First-principles data

* hexagonal CaGeIn (space group P6₃/mmc), neutral Ca vacancy (V_Ca) (next to 6 Ge), supercell size: 36 atoms: HSE12 density of states within about 0.4 eV of the Fermi energy 0.117 states/eV per atom
* orthorhombic As₃B₄In₄P₂Sb₃ (space group Fmm2): r2SCAN mean bond length at the As site for 2-fold coordination 2.211 Å
* tetragonal Al₆Cu₃Ni₂Pt (space group I4mm): rVV10 (remark: doubtful: it includes the strain energy of another functional's geometry) ΔHf -0.45 eV per atom
* hexagonal Mg₇RuY₃ (space group P6₃/mmc), La dopant on an Y site (La_Y), on 1 of 12 sublattice sites: mBEEF (remark: doubtful: it includes the strain energy of another functional's geometry) substitutional energy 0.01 eV